hexagonal BeLiN (P-6m2) | r2SCAN+rVV10 | density ρ 1.45 g/cm3 | formation energy ΔEcp relative to the most competing phases 316 meV/atom | cohesion energy 4.14 eV/atom
rhombohedral HfFeCl6 (R-3) | r2SCAN+rVV10 | density ρ 4.06 g/cm3 | cohesion energy 4.20 eV/atom
tetragonal BeNi2TbSi (I4mm) | PBE | density ρ 7.28 g/cm3 | formation energy ΔEcp relative to the most competing phases 82 meV/atom | D(EF) 0.81 per eV per atom
hexagonal Hf3GeC2 (P6_3/mmc) | r2SCAN | density ρ 11.87 g/cm3 | formation energy ΔEcp relative to the most competing phases -8 meV/atom | cohesion energy 7.35 eV/atom | D(EF) 0.25 per eV per atom
LaCrSe3 (Pnma) | r2SCAN | density ρ 6.02 g/cm3 | formation energy ΔEcp relative to the most competing phases 41 meV/atom | cohesion energy 4.56 eV/atom
monoclinic Mn3Cu2O8 (C2/m) | r2SCAN | density ρ 4.87 g/cm3 | formation energy ΔEcp relative to the most competing phases 64 meV/atom | cohesion energy 4.65 eV/atom | D(EF) 0.02 per eV per atom [lab value: density = 5.23 g/cm³ (monoclinic, single crystal, directly measured density, not X-ray)]
rhombohedral LiGeP (R3m) | rev-vdW-DF2 | density ρ 2.97 g/cm3
orthorhombic FeRbCl4 (Cmcm) | r2SCAN+U+rVV10 | density ρ 2.91 g/cm3
hexagonal Mo2TiN3 (P6_3/mmc) | PBE | density ρ 7.83 g/cm3 | formation energy ΔEcp relative to the most competing phases 143 meV/atom | cohesion energy 6.32 eV/atom | D(EF) 0.48 per eV per atom
tetragonal LaOF (P4_2/mmc) | r2SCAN | density ρ 6.08 g/cm3 | formation energy ΔEcp relative to the most competing phases 61 meV/atom | cohesion energy 6.65 eV/atom [lab value: LaOF (CaF2 type, Fm-3m): density = 6 g/cm³ (X-ray density from lattice constants, X-ray diffraction)]
tetragonal ZnTl4Rb4O5 (I-4) | r2SCAN+rVV10 | density ρ 6.23 g/cm3 | formation energy ΔEcp relative to the most competing phases 196 meV/atom | cohesion energy 3.04 eV/atom
orthorhombic CrCuF6 (P222_1) | r2SCAN+U | density ρ 4.51 g/cm3 | formation energy ΔEcp relative to the most competing phases 31 meV/atom
cubic Ga3Ni4Mg (Im-3m) | r2SCAN | density ρ 7.97 g/cm3 | formation energy ΔEcp relative to the most competing phases 22 meV/atom | cohesion energy 3.95 eV/atom | D(EF) 0.47 per eV per atom
tetragonal CrFeO4 (I4_1md) | r2SCAN+U | density ρ 4.92 g/cm3 | D(EF) 0.213 per eV per atom
trigonal In2Mg2BaN4 (P-3m1) | r2SCAN | density ρ 5.65 g/cm3 | cohesion energy 3.79 eV/atom
orthorhombic Ni2Si | r2SCAN | density ρ 7.56 g/cm3 | formation energy ΔEcp relative to the most competing phases -44 meV/atom | cohesion energy 5.19 eV/atom | D(EF) 0.47 per eV per atom [lab value: density = 7.4 g/cm³ (300 K)]
triclinic MnNaB2O5 (P1) | r2SCAN+U | density ρ 3.12 g/cm3 | formation energy ΔEcp relative to the most competing phases 29 meV/atom
chalcopyrite CaGeN2 | r2SCAN | density ρ 4.45 g/cm3 | cohesion energy 4.68 eV/atom
tetragonal ZrCu2K2Te4 (P4_2/nnm) | r2SCAN | density ρ 4.83 g/cm3 | cohesion energy 3.57 eV/atom
Ca9Ag5Si4 (P4/mmm) | r2SCAN | density ρ 3.28 g/cm3 | cohesion energy 3.18 eV/atom | D(EF) 0.636 per eV per atom
tetragonal Bi4AuCu2La3 (I-42d) | PBE | density ρ 9.75 g/cm3 | formation energy ΔEcp relative to the most competing phases 3 meV/atom | cohesion energy 4.01 eV/atom | D(EF) 0.02 per eV per atom
HB3O5 (Cmc21) | PBE | density ρ 2.89 g/cm3 | formation energy ΔEcp relative to the most competing phases 99 meV/atom | cohesion energy 6.13 eV/atom
trigonal Cs3As2Cl9 (P-3m1) | r2SCAN+rVV10 | density ρ 3.49 g/cm3 | formation energy ΔEcp relative to the most competing phases -53 meV/atom | cohesion energy 3.05 eV/atom
CdAuI3 (R3) | PBE | density ρ 3.40 g/cm3 | formation energy ΔEcp relative to the most competing phases 11 meV/atom | cohesion energy 1.94 eV/atom